Computed values

Compound; Symmetry; Method; Result
MnGa2AsO8; Cmmm, orthorhombic; r²SCAN+U; states at the Fermi level 0.37 per eV per atom
C20H20MnN2O8; P-1, triclinic; r²SCAN+rVV10; "hole mass within layers 28 m_e; hole density of states mass 12 m_e; effective density of valence states at 300 K 9.9e+20 per cm³; distance to the next valence band of its spin 0.18 eV; distance to the valence top of the other spin 1.05 eV"
Ag2TiTe3O12; C2/m, monoclinic; DFT-r2SCAN; "electrons per atom (filled shells, Te 5p) 1.2; band centre from the valence band top (filled shells, Te 5p) -6.54 eV; electrons per atom (filled shells, O 2p) 5.0; band centre from the valence band top (filled shells, O 2p) -3.31 eV"
ScZr2Au; Immm, orthorhombic; DFT-r2SCAN; bulk modulus 95 GPa
BaZnSiS4; Fdd2, orthorhombic; r²SCAN+rVV10; "bulk over shear modulus 2.10; longitudinal sound speed 4.46 km/s; transverse sound speed 2.41 km/s; mean sound speed 2.69 km/s; Debye temperature 275 K; minimum lattice thermal conductivity 0.61 W/(m K)"
Tl2Nb6VCl18; R-3, rhombohedral; r²SCAN+U; "elastic constant (C11) 53.7 GPa; elastic constant (C12) 19.3 GPa; elastic constant (C13) 20.1 GPa; elastic constant (C33) 67.9 GPa; elastic constant (C44) 21.9 GPa; elastic constant (C14) -3.4 GPa"
Ti2AgSn; P4/mmm; DFT-r2SCAN; "reflectance (450 nm) 49 %; reflectance (550 nm) 49 %; reflectance (633 nm) 50 %; reflectance (650 nm) 50 %"
Hf2Pt2GaSb; I-42d, tetragonal; DFT-r2SCAN; mean electron effective mass 0.85 m_e
C6H8K2O8; P2_1/c, monoclinic; r²SCAN+rVV10; "gap slope with pressure 1.5 meV/GPa; calculated gap slope with log volume -0.04 eV; calculated least direct gap slope with log volume 0.10 eV; hydrostatic bulk modulus 28.0 GPa"
Sc3Ru3AlGe2; P-62m, hexagonal; DFT-r2SCAN; "states at the Fermi level per eV per atom of its element (Sc 3d) 0.41; states at the Fermi level per eV per atom of its element (Ru 4d) 0.41; states at the Fermi level per eV per atom of its element (Al 3p) 0.30; states at the Fermi level per eV per atom of its element (Ge 4s) 0.005; states at the Fermi level per eV per atom of its element (Ge 4p) 0.30"
CuMnP2S6; C2, monoclinic; r²SCAN+rVV10; formation energy -0.46 eV/atom
Sc2MoNi9; P4/mmm, tetragonal; DFT-r2SCAN; "mean Bader basin volume (Sc) 9.3 Å³; mean Bader basin volume (Mo) 12.9 Å³; mean Bader basin volume (Ni) 12.6 Å³"
C8H8OS; P2_1/c, monoclinic; DFT-HSE06; "calculated least direct gap 2.78 eV; calculated band gap with spin-orbit coupling 2.75 eV"
Rb4Mg3H10; I4/mmm; DFT-r2SCAN; volume 15.2 Å³/atom
Ba3Dy4O9; R32, rhombohedral; DFT-r2SCAN; "hole mass (in the ab plane) 4.8 m_e; hole mass (along c) 1.9 m_e"
TlH5P2O8; C2/c, monoclinic; DFT-r2SCAN; "electron density of states mass 1.7 m_e; effective density of conduction states at 300 K 5.5e+19 per cm³; distance to the next conduction band 0.14 eV; hole mass 7.6 m_e; hole density of states mass 5.4 m_e; effective density of valence states at 300 K 3.1e+20 per cm³"
SBr3Cl; Pmn21; r²SCAN+rVV10; distance to the next valence band 0.00 eV
TlBa2(OH)7; C2/c; r²SCAN shifted to the HSE06 gap; "refractive index at long wavelengths 1.72; electronic permittivity 2.97; refractive index at 589 nm 1.75; birefringence at long wavelengths 0.025; birefringence at 589 nm 0.026; Abbe number 37"
Ag2P2O7; C2/c, monoclinic; DFT-r2SCAN; "shear modulus 25.3 GPa; Young's modulus 63.0 GPa; Poisson ratio 0.25; density 4.37 g/cm³; hydrostatic bulk modulus 33.7 GPa; universal anisotropy index 3.4"
ScMgRh5P2; P4/mmm, tetragonal; DFT-r2SCAN; "nearest neighbours (P–P) 2.23 Å; nearest neighbours (Rh–P) 2.26 Å; nearest neighbours (Mg–Rh) 2.78 Å; nearest neighbours (Rh–Rh) 2.78 Å; nearest neighbours (Sc–Rh) 2.95 Å"
Ti12CoIn3; P4/mmm, tetragonal; DFT-r2SCAN; net magnetic moment 0.97 μB/atom
TaNbP2; Imm2, orthorhombic; DFT-r2SCAN; "states at Fermi level with spin-orbit coupling 0.04 per eV per atom; cohesive energy with spin-orbit coupling 6.23 eV/atom"
Cs4NiAs2; R-3m; r²SCAN+rVV10; mean electron effective mass 2.90 m_e
CrNiRhIr; Pmm2, orthorhombic; DFT-r2SCAN; "states at the Fermi level per eV per atom of its element (Cr 3d) 0.91; states at the Fermi level per eV per atom of its element (Ni 3d) 1.10; states at the Fermi level per eV per atom of its element (Rh 4d) 0.82; states at the Fermi level per eV per atom of its element (Ir 5d) 0.65"
Li2TlLaBr6; R3; r²SCAN+rVV10; "nearest neighbours (Li–Br) 2.67 Å; nearest neighbours (La–Br) 2.96 Å; nearest neighbours (Tl–Br) 3.19 Å"
Cs2NaTi3F12; R-3m, rhombohedral; r²SCAN+U; "mean Bader basin volume (Cs) 39.6 Å³; mean Bader basin volume (Na) 8.1 Å³; mean Bader basin volume (Ti) 8.1 Å³; mean Bader basin volume (F) 16.1 Å³"
Na2CuCoF6; P2_1/c, monoclinic; r²SCAN+U; "hole mass (along b) 1.5 m_e; hole mass (along a) 1.9 m_e"
Rb4Th2(P2Se6)3; P-1; DFT-HSE06; calculated band gap 2.34 eV
Zr5InPb3; P6_3/mcm, hexagonal; DFT-r2SCAN; volume 22.9 Å³/atom
K3PaU2As6; C2/m, monoclinic; r²SCAN+rVV10; sizes of spin moments (with spin-orbit coupling, U) 1.47 μB
K2NiF4-type Ba2RuO4; -; DFT-r2SCAN; "shear modulus 57.7 GPa; Young's modulus 149 GPa; Poisson ratio 0.29; density 6.81 g/cm³; hydrostatic bulk modulus 120 GPa; universal anisotropy index 0.38"
Fr2Mg2Te3; C2/m, monoclinic; r²SCAN+rVV10; "hole mass (along b) 0.54 m_e; hole mass (at 19° from [101]) 6.9 m_e; hole mass (at 11° from [10−1]) 12 m_e"